DFT results

crystal & case & theory & in-plane uniaxial stress (+ tensile, − compressive) [N/m] \\
\hline
NbWTe4 & freestanding sheet, uniaxially strained by +3% along a shortest lattice vector & LDA & 2.171 \\